We ran optB88-vdW//r2SCAN+rVV10 on the reaction O-H* + HfCp(OMe)3 → O-Hf(C5H5)(OMe)2* + MeOH (HfCp(OMe)3 = (cyclopentadienyl)trimethoxohafnium) at a full inhibitor layer of bis(dimethylamino)dimethylsilane (bound by SiMe2(NMe2)2 + H* → SiC4H12N* + C2H7N; 2.1 per nm²), less one molecule per cell, on a-SiO2 with a surface OH coverage of 4.1 per nm² (1.45 nm² cell) (remark: not checked against measurements; one patch of a glass that a learned potential made; the reference layer relaxed to a lower form; the slab has a lower form) and found that its apparent activation energy relative to the separated reactants is -0.86 eV, its activation barrier relative to the adsorbed state is 0.29 eV, its increase in TS energy caused by the inhibitor, relative to the uninhibited surface, each at its best site is 0.41 eV, its reaction energy to the adsorbed products, relative to the separated reactants is -1.16 eV and its reaction energy between isolated reactants and isolated products is -0.73 eV.